DFT results

According to SOGGA11, a neutral Pd vacancy (8-fold site) in MgY2Pd3Al4 (P-4m2) (40-atom cell) has a density of states N(E) averaged over approximately E<sub>F</sub> ± 0.4 eV of 0.587 states/eV per atom.
At the optB88-vdW level, a Ta<sub>Hf</sub> center (site 2 of 2) in Hf<sub>2</sub>ZrTi<sub>3</sub>N<sub>6</sub> (P3m1) (1-in-8 replacement) (remark: doubtful: the average over energy may be far from the value at the Fermi level itself, and can even change the other way) shows a density of states N(E) averaged over approximately E<sub>F</sub> ± 0.4 eV of 0.341 states/eV per atom.
According to DFT-PBEsol, YIn<sub>3</sub>Te<sub>4</sub> (R-3m) has a density of states N(E) averaged over approximately E<sub>F</sub> ± 0.4 eV of 0.353 states/eV per atom.
At the DFT-PBEsol level, a P<sub>S</sub> center in CoTeS<sub>2</sub> (R-3m) (with 25% phosphorus) shows a density of states N(E) averaged over approximately E<sub>F</sub> ± 0.4 eV of 0.581 states/eV per atom.
At the rVV10 level, a neutral V<sub>S</sub> center (site 5 of 8) in Hf<sub>2</sub>ZrNbS<sub>8</sub> (Pm) (24 atoms/cell) shows a density of states N(E) averaged over approximately E<sub>F</sub> ± 0.4 eV of 0.511 states/eV per atom.
At the hybrid DFT (HSE06) level, vanadium on the molybdenum site in Mo<sub>2</sub>ReSnS<sub>8</sub> (Cm) (1-in-4 replacement) shows a density of states N(E) averaged over approximately E<sub>F</sub> ± 0.4 eV of 0.138 states/eV per atom.
According to r²SCAN+rVV10, a Si<sub>C</sub> center (6-fold site) in Cr<sub>3</sub>C<sub>2</sub> (trichromium dicarbide) (Cmcm) (1-in-12 replacement) has a density of states N(E) averaged over approximately E<sub>F</sub> ± 0.4 eV of 0.776 states/eV per atom.
At the hybrid DFT (HSE06) level, a Pd<sub>Co</sub> center (site 4 of 6) in Ru<sub>2</sub>Co<sub>3</sub> (P3m1) (with 16.7% palladium) (remark: doubtful: the run may have ended in a false, metastable or unconverged electronic or spin state) shows a density of states N(E) averaged over approximately E<sub>F</sub> ± 0.4 eV of 0.453 states/eV per atom, a spin polarization P close to the Fermi level of -16.16 %, a net μ<sub>spin</sub> per cell of 11.44 μ_B and a largest atomic spin magnetic moment of 2.246 μ_B.
According to DFT-PBEsol, a neutral N<sub>i</sub> center in ZrTa<sub>2</sub>Nb<sub>3</sub> (P4/mmm) (24 atoms/cell) has a density of states N(E) averaged over approximately E<sub>F</sub> ± 0.4 eV of 1.251 states/eV per atom.
According to rMS-RPBEl, Cu<sub>2</sub>RhAl<sub>3</sub> (P4/mmm) has a density of states N(E) averaged over approximately E<sub>F</sub> ± 0.4 eV of 0.320 states/eV per atom.
According to HISS, a neutral V<sub>Co</sub> center in Sc<sub>6</sub>RuCo (I4/mmm) (32 atoms/cell) has a density of states N(E) averaged over approximately E<sub>F</sub> ± 0.4 eV of 0.495 states/eV per atom, a spin polarization P close to the Fermi level of 53.95 % and a largest atomic spin magnetic moment of 1.644 μ_B.
According to DFT-PBEsol, a Sn<sub>Al</sub> center (15-fold site) in Ir<sub>2</sub>Al<sub>8</sub>Ge (C2/m) (with 6.25% tin) has a density of states N(E) averaged over approximately E<sub>F</sub> ± 0.4 eV of 0.224 states/eV per atom.
According to DFT-PBEsol, a neutral Ag<sub>Au</sub> center in Au<sub>2</sub>Ag<sub>7</sub>InSn<sub>2</sub> (Amm2) (36 atoms/cell) has a density of states N(E) averaged over approximately E<sub>F</sub> ± 0.4 eV of 0.305 states/eV per atom.
According to DFT (LDA), Cu substituting for Zn in La2Rh3Zn (R-3m) (1 in 4) has a density of states N(E) averaged over approximately E<sub>F</sub> ± 0.4 eV of 0.512 states/eV per atom.
According to r²SCAN+SOC, a N<sub>C</sub> center in Sc<sub>8</sub>C<sub>3</sub>Se<sub>3</sub>O (R-3m) (1-in-6 replacement) has a density of states N(E) averaged over approximately E<sub>F</sub> ± 0.4 eV of 0.373 states/eV per atom.
At the r²SCAN+D3(BJ) level, an O<sub>S</sub> center (site 2 of 4) in Hf<sub>4</sub>S<sub>4</sub>SeTe<sub>3</sub> (P3m1) (1-in-12 replacement) shows a density of states N(E) averaged over approximately E<sub>F</sub> ± 0.4 eV of 0.217 states/eV per atom.